Task: estimate the r2SCAN+rVV10 result for HBr/a-InGaZnO₄ (coverage 12.0 nm⁻², clean starting surface) (1.16 nm^2 surface supercell) (remark: a rebuilt layer, which a real surface needn't reach; one patch of a glass that a learned potential made).
Answer: mean Bader charge of added H bonded to 1 O 0.62 e and average H–O distance for added H with 1 bonded O neighbours 0.985 Å

Task: estimate the HSE06 result for Ga_As near the Al₂O₃/cation-terminated In₀.₅Ga₀.₅As(001) interface (depth 2.6 Å into In₀.₅Ga₀.₅As from interface 1 (top cation-terminated In₀.₅Ga₀.₅As(001)/Al₂O₃ interface), bonded to 2 Ga and 2 In) (remark: one site in one model; one charge is only metastable; includes a wider rearrangement of the stack; not converged with the cell's size; its depth differs with its charge; this method missed its lab check).
Answer: (+2/+1) charge transition level above the VBM of In₀.₅Ga₀.₅As 0.59 eV, EC − Et (+2/+1, In₀.₅Ga₀.₅As) -0.07 eV, trap energy ET − EV for the +2/+1 transition, with respect to the a-Al₂O₃ valence band 2.97 eV, separation between the amorphous Al₂O₃ conduction-band edge and the +2/+1 trap level, EC − Et 2.47 eV, (+1/0) charge transition level above the VBM of In₀.₅Ga₀.₅As -0.07 eV and EC − Et (+1/0, In₀.₅Ga₀.₅As) 0.59 eV

Q: What does HSE06 give for a substitutional nickel impurity at the aluminum site (Ni_Al) in w-AlN (charge -2, spin 1/2, about Cs symmetry, nucleus: N with 4 Al at 1.88 to 1.90 Å, 3.18 Å from the atom with the most spin)?
A: The ¹⁴N isotropic hyperfine coupling constant is 2.41 MHz, the nitrogen-14 anisotropic hyperfine parameter (A∥ − a)/2 is 0.49 MHz, the e²Qq/h (¹⁴N) is -0.08 MHz, the local spin population from Voronoi analysis is 0.008 electrons, the integrated s spin density inside the atomic PAW sphere is 0.001 electrons and the PAW-sphere p spin population of the atom is 0.004 electrons.

Q: What does rev-vdW-DF2//r2SCAN+rVV10 give for the removal of one surface atom as NbI3(g) on initially bare Nb(110), after adsorbing 6.5 I per nm² (0.92 nm² cell) (remark: not checked against measurements; an upper bound)?
A: The E_removal (easiest site found, any ligands from the surface) is 8.37 eV.

Task: estimate the HSE06 on r2SCAN geometries result for a Zn atom (bonded to 4 O at 1.95 to 2.00 Å) in amorphous ternary oxide containing gallium and zinc in a mole ratio of 5 to 1 (quenched structure 8, no defects) (remark: such values missed their lab check; a learned potential made the glass).
Answer: C_Q (e²qQ/h) of ⁶⁷Zn 14.0 MHz

Q: What does r2SCAN give for an O atom (bonded to 2 In and 1 Ga; 2.96 Å from the defect) (the lower in coupling of 2 such) at interstitial H (charge -1; as H on metal; nearest metals In at 1.8 Å, In at 2.0 Å, Ga at 3.1 Å, Ga at 3.5 Å and Ga at 3.7 Å) in amorphous ternary oxide containing indium and gallium in a mole ratio of 1 to 1 (remark: such values missed their lab check; a learned potential made the glass; usually not the lowest form at this charge; the sign means little, as η is near 1)?
A: The oxygen-17 quadrupolar coupling C_Q is 2.86 MHz and the asymmetry parameter of the nuclear quadrupole interaction is 0.92.

Q: What does r2SCAN+rVV10 + harmonic transition-state theory on rescaled r2SCAN geometries and vibrations give for F migration by the interstitial mechanism in Nb4N3 in I4/mmm (at rest F takes a site of N and pushes that atom out, in the fastest direction, nearly isotropic, under 1 bar of F2, as if the solution stayed dilute and no compound formed) (remark: not checked against measurements; the lowest interstitial has a host atom off its site, which may take a high barrier to reach; beyond the dilute limit, so only a formal value)?
A: The log₁₀[Φ/(atoms m⁻¹ s⁻¹)] at 100 °C is -9.0, the log₁₀[Φ/(atoms m⁻¹ s⁻¹)] at 400 °C is 3.5 and the log₁₀[Φ/(atoms m⁻¹ s⁻¹)] at 800 °C is 9.3.

Task: estimate the HSE06 result for the lanthanum-lanthanum pair (La_Al–La_Al) in corundum (Al₂O₃) (most stable configuration of each charge state) (remark: the supercell may bias an open shell's anisotropy; not checked against measurements).
Answer: change in formation energy per unit tensile biaxial strain in the (001) plane for charge state +1 with the Fermi level at the valence band maximum -1064 meV/%, dE_f/dε for uniaxial stress ∥ [100] (ε > 0 in tension, q = +1, EF = E_VBM, min. over orientations) -424 meV/% and strain coefficient of the formation energy (tension positive) for uniaxial loading along [100] with free lateral relaxation, most positive over orientations, charge +1, Fermi level at EV -341 meV/%

Task: estimate the HSE06 result for the fluorine-fluorine pair (Fᵢ–F_O) in monoclinic ZrO₂ (charge -1, spin 1/2, on the O site with 3 Zr at a mean 2.09 Å, about C1 symmetry, nucleus: Zr with 7 O at 2.05 to 2.21 Å, 4.08 Å from the atom with the most spin) (remark: hardly checked against measurements for such a metal; the orbital term is left out, and may be large; the isotropic part lacks core polarization).
Answer: ⁹¹Zr dipolar hyperfine term T (A∥ = a_iso + 2T) 0.55 MHz

Q: What does PBEsol ΔSCF on r2SCAN+rVV10 geometries give for a C atom (in C4H10AlO3; bonded to 3 H and C; one of 2 alike) of the adsorbed product of the step O-AlEt2* + O3 → O-AlEt(OOOEt)* (earlier: AlEt3 monomer binds at O-H and loses Et as C2H6) on (101) surface of α-cristobalite SiO₂ with a single-silanol density of 4.9 nm⁻² (θ = 0.61 nm⁻²) (remark: its lab check passed, but had no case like this; the product may have lower forms)?
A: The C 1s core ionization energy (relative to the vacuum level of the surface with no adsorbate, calibrated using one experimental peak) is 289.92 eV.

Q: What does r2SCAN give for Ru on Ba's site in rhombohedral BaTiO3 in R3m (remark: this charge state isn't settled)?
A: The distance between Ru and its nearest neighbor O in the +6 charge state is 1.61 Å and the Ru displacement from the ideal lattice site, charge state +6 is 1.08 Å.

Task: estimate the optB88-vdW//rev-vdW-DF2 result for H2 adsorbed on Ru/Si-terminated CsCl-type RuSi(110) precovered with 6.2 P per nm² (0.97 nm² cell) (remark: the same calculation in rev-vdW-DF2 missed its lab check on clean surfaces).
Answer: binding energy to the surface (negative if bound) -0.10 eV

Q: What does rev-vdW-DF2//r2SCAN+rVV10 give for the reaction OH(surface) + HCl(g) → Cl(surface) + H2O(g) on hydroxyl-covered MgO(111) with a starting bridging OH coverage of 13.1 nm⁻², after ligand exchange of 13.1 OH per nm² for Cl (0.92 nm^2 surface supercell) (remark: not checked against measurements; a rebuilt layer, which a real surface needn't reach)?
A: The mean energy of reaction for raising the coverage from 9.8 per nm² to this value is 0.31 eV.

Q: What does RPBE ΔSCF on r2SCAN+rVV10 geometries give for an N atom (in C4H12NSi; bonded to 2 C and Si) of the adsorbed product of the step N-H* + SiH2(NEt2)2 → N-SiH2(NEt2)* + HNEt2 on TiN(111) slab capped by a complete layer of NH in place of the next N plane (θ = 1.08 nm⁻²) (remark: its lab check passed, but had no case like this; an idealized termination; the product may have lower forms; the hole is probably overscreened in this small cell)?
A: The EB(N 1s) (EF = 0, calibrated to one experimental line) is 399.28 eV and the N 1s core-level shift with respect to the substrate line is 2.06 eV.

Task: estimate the r2SCAN+rVV10 result for P42/nmc-phase ZrO₂ whose cation sites are 6.25% Nd and whose O sites are 1.56% vacant, the vacancies compensating the dopant (εxx = εyy = 0% referred to the polar phase's (001) plane, this phase's own lowest-energy orientation, one SQS realization, Zr₃₀Nd₂O₆₃) (remark: not checked against measurements).
Answer: shortest lattice parameter of the pseudocubic cell 5.083 Å, middle pseudocubic lattice parameter 5.116 Å and longest pseudocubic lattice parameter 5.295 Å

Task: estimate the LAK + Landauer transport result for O at the Σ5 (310)[001] symmetric tilt grain boundary in bcc W (interstitial, 1.26 solute atoms per nm²) (remark: the same calculation in r2SCAN missed its lab check on pure metals' clean boundaries; may not be converged).
Answer: additional specific resistance due to the solute 0.28 fΩ m², area-specific resistance 1.56 fΩ m², 1 − T̄ (T̄ = mean electron transmission probability) 54.4 % and Landauer conductance per unit area 0.3488 ×10¹⁵ S/m²

Task: estimate the r2SCAN result for a substitutional chromium impurity at the titanium site (Cr_Ti) in Ti₂CN in No. 141 (alloy with ordered site occupancies).
Answer: QTAIM atomic charge q(Cr) 1.46 e, Cr site moment, m(Cr) 2.24 μ_B, relaxation volume -1.5 Å3, shortest Cr-C interatomic distance 2.10 Å and shortest Cr-N interatomic distance 2.12 Å

Task: estimate the r2SCAN result for an In atom (bonded to 6 O; 2.62 Å from the defect) at an O vacancy (charge +2; the missing O was bonded to 4 In; nearest metals In at 2.1 Å, In at 2.3 Å, In at 2.5 Å, In at 2.6 Å and In at 3.3 Å) in amorphous ternary oxide containing indium and zinc in a mole ratio of 2 to 1 (remark: not checked against measurements; a learned potential made the glass; without the cell's charged background, about 0.2 eV higher per unit of positive charge; with the core hole its sign may differ).
Answer: initial-state contribution to the In 1s binding energy shift from the average over In atoms in the defect-free film -0.38 eV and initial-state In 1s core-level binding energy shift relative to the same atom in the defect-free structure 0.06 eV

Task: estimate the harmonic transition-state theory on RPBE//rev-vdW-DF2 result for the reaction Ru(Me-amd)2(CO)2* + O* → Ru(CH3NC(CH3)NCH2)(Me-amd)(CO)2* + OH* on Ru(0001) precovered with 7.5 O per nm² (1.59 nm² cell, Me-amd: N,N'-dimethylacetamidinate) (remark: may be too fast, as any rise to the separated fragments isn't counted).
Answer: log₁₀(k1/s⁻¹), forward step, per site with θ = 1 for each adsorbed reactant, T = 200 °C -5.4, log₁₀(k1/s⁻¹), forward step, per site with θ = 1 for each adsorbed reactant, T = 300 °C -2.3 and log₁₀(k1/s⁻¹), forward step, per site with θ = 1 for each adsorbed reactant, T = 400 °C 0.0

Task: estimate the r2SCAN result for an O atom (bonded to 3 Ga; 2.47 Å from the defect) at interstitial H (charge +1; as a hydroxyl; nearest metals Ga at 2.5 Å, Ga at 2.5 Å, Ga at 2.7 Å, Ga at 2.9 Å and Ga at 3.1 Å) in amorphous Ga₂O₃ (remark: not checked against measurements; a learned potential made the glass; without the cell's charged background, about 0.2 eV higher per unit of positive charge; with the core hole its sign may differ).
Answer: initial-state contribution to the O 1s binding energy shift from the average over O atoms in the defect-free film -0.10 eV and initial-state O 1s core-level binding energy shift relative to the same atom in the defect-free structure 0.37 eV

Task: estimate the r2SCAN ΔSCF result for the hydrogen-nitrogen pair (Hᵢ–N_O) in tetragonal SnO (charge 0, atom: Sn with 1 N at 2.18 Å and 3 O at 2.18 to 2.28 Å, 2.2 Å from the defect) (remark: such values missed their lab check, which had only other elements).
Answer: ΔBE(Sn 3d) vs. defect-free bulk -0.26 eV, initial-state contribution to the Sn 3d core-level shift relative to the perfect crystal -0.19 eV and ΔEB(Sn 3d) due to final-state effects (vs. the pristine host) -0.07 eV

Task: estimate the rev-vdW-DF2 result for the band of the C-H stretch of CH2 bonded to C and three Mo (the lower in wavenumber of 2 such; one mode per cell) at the reacting site after the step Et* → CH2=CH2* + H* (earlier: Et is adsorbed alone) on pristine Mo(110) (supercell cross-section 1.1 nm²) (remark: the product may have lower forms).
Answer: d_avg of the bonds involved in the stretching mode 1.154 Å

Q: What does LDA on r2SCAN+rVV10 geometries give for a zero-bias MIM junction of FE Hf₀.₅Zr₀.₅O₂(001) (Pca2_1) with Mo(110) on both sides (8 cation planes thick, ordered alloy, bcc Mo strained to fit the film, abrupt single-domain model, polarization counted from cubic fluorite, with Zn in place of all the outermost cations and 1 O removed for each outermost cation at its top interface, polarized toward the top interface) (remark: not checked against measurements; the film became distorted at an interface)?
A: The electric field across the film thickness (negative when opposing the polarisation) is 0.3 MV/cm.

Q: What does HSE06 give for Al on Zn's site in Zn4SeS3 in P-43m (an ordered alloy) (remark: this method missed its lab check)?
A: The most positive thermodynamically stable charge state is 1 e and the lower limit of the stable charge states is 0.00 e.